Simulation summary

According to rev-vdW-DF2, the band of the Si-O stretch of OH bonded to Si (mixed with the motion of the slab's own bonds; one mode per cell) at the reacting site before the step O-HfCl3* + H2O → O-HfCl2(OH)* + HCl (earlier: HfCl4 binds at O-H and loses Cl as HCl) on SiO2(101) (α-cristobalite, 4.9 single silanols/nm²) (1.6 nm² cell) (remark: not checked against measurements) has an infrared intensity I_⊥ (per cell, field perpendicular to the surface plane) of 18 km/mol.
According to PBEsol, the band of the Ge-H stretch of GeH bonded to three Si (one mode per cell) at the reacting site before the step Cl* + H* → HCl(g) (at two bonded surface atoms (Si-Cl and Ge-H)) on otherwise H-covered Si(110) (1.3 nm² cell) (remark: not checked against measurements) has an infrared intensity I_⊥ (per cell, field perpendicular to the surface plane) of 10 km/mol.
At the r2SCAN+rVV10 level, the band of the bend of H bonded to two Si (the lower in wavenumber of 2 such; one mode per cell) at the reacting site after the step H* + H* → H2(g) (with both atoms from the first of two neighbouring top atoms that aren't dimerised (SiH-H and SiH-H); each site atom also has an outer H) on H-covered Ge(001)-2×1, with its top layer of Si (2.6 nm² cell) (remark: not checked against measurements; this method's intensities are noisy on Si and Ge, and weak ones by twofold or more; the product may have lower forms) shows an infrared intensity I_⊥ (per cell, field perpendicular to the surface plane) of 0.0 km/mol.
At the r2SCAN+rVV10 level, the band of the skeletal bend at C bonded to two C and N (mixed with the Hf-N stretch of NH bonded to C and Hf; skeletal bend at Hf bonded to N and six O; the 4th highest in wavenumber of 4 such; one mode per cell) at the reacting site after the step OH* + aniline → NHPh* + H2O on hydroxylated monoclinic HfO2(-111), with 2.3 terminal OH and 2.3 bridging OH per nm² (1.3 nm² cell) (remark: not checked against measurements; the product may have lower forms; less sure, as it couples to atoms that were held) shows an infrared intensity I_⊥ (per cell, field perpendicular to the surface plane) of 7.9 km/mol.
According to PBEsol, the band of the skeletal bend at Mo bonded to five F and three Ru (mixed with the skeletal bend at Ru bonded to F and 9 Ru; Ru-F stretch of F bonded to Mo and Ru; 5 modes per cell) at the reacting site after the step MoF6 → MoF5* + F* on bare Ru(0001) (1.0 nm² cell) (remark: not checked against measurements; the product may have lower forms) has an infrared intensity I_⊥ (per cell, field perpendicular to the surface plane) of 11 km/mol.
According to r2SCAN+rVV10, the band of the bend of OH bonded to two Sn (the lower in wavenumber of 2 such; 6 modes per cell) on hydroxylated rutile SnO2(110), with 4.7 terminal OH and 4.7 bridging OH per nm² (1.3 nm² cell) (remark: not checked against measurements) has an infrared intensity I_⊥ (per cell, field perpendicular to the surface plane) of 170 km/mol.
At the rev-vdW-DF2 level, the band of the Mo-F stretch of F bonded to Mo (mixed with the bend of OH bonded to two Al; the lower in wavenumber of 2 such; one mode per cell) at the reacting site before the step O-H* + O-MoF5* → (O)2MoF4* + HF (earlier: MoF6 binds at O-H and loses F as HF) on hydroxylated α-Al2O3(0001) (15.3 bridging OH/nm²) (1.4 nm² cell) (remark: not checked against measurements; less sure, as it couples to atoms that were held) shows an infrared intensity I_⊥ (per cell, field perpendicular to the surface plane) of 15 km/mol.
At the rev-vdW-DF2 level, the band of the rock of SH2 bonded to Zn (mixed with the bend of SH bonded to Zn; the lower in wavenumber of 2 such; 3 modes per cell) on zinc-blende ZnS(110) with 1 ML of H2S (one per surface Zn), one-third dissociated into SH and H (1.2 nm² cell) (remark: not checked against measurements) shows an infrared intensity I_⊥ (per cell, field perpendicular to the surface plane) of 1.8 km/mol.
At the PBEsol level, the band of the N-H stretch of hydrogen-bonded NH bonded to Al and Hf (one mode per cell) at the reacting site after the step N-H* + HfCl4 → N-HfCl3* + HCl on AlN(10-10), with one NH2 on each top Al and one H on each top N (0.9 nm² cell) (remark: not checked against measurements; the product may have lower forms; rough, from few k-points) shows a sum of the two in-plane components of the infrared intensity per cell of 1700 km/mol.
According to r2SCAN+rVV10, the band of the C-H stretch of CH3 bonded to N (the 2nd highest in wavenumber of 3 such; one mode per cell) at the reacting site after the step Hf(NEtMe)4 → Hf(NEtMe)3* + NEtMe* on Si3N4(0001) (β phase, clean surface) (1.5 nm² cell) (remark: not checked against measurements; the product may have lower forms) has an infrared intensity I_⊥ (per cell, field perpendicular to the surface plane) of 6.2 km/mol.
According to r2SCAN+rVV10, the band of the antisymmetric deformation of GeH3 bonded to Si (2 modes per cell) at the reacting site after the step GeH4(g) → GeH3* + H* (at the two atoms of one dimer (bare Si and bare Si)) on clean Si0.75Ge0.25(001)-2×1 (2.4 nm² cell) (remark: not checked against measurements; this method's intensities are noisy on Si and Ge, and weak ones by twofold or more; the product may have lower forms) has an infrared intensity I_⊥ (per cell, field perpendicular to the surface plane) of 1.7 km/mol.
At the PBEsol level, the band of the bend of SiH bonded to Ge and two Si (mixed with the bend of SiH bonded to two Ge and Si; 2 modes per cell) on H-terminated Si0.5Ge0.5(100)-(2×1) (one H per dimer atom) (1.2 nm² cell) (remark: not checked against measurements; one random arrangement of the alloy) shows an infrared intensity I_⊥ (per cell, field perpendicular to the surface plane) of 0.0 km/mol.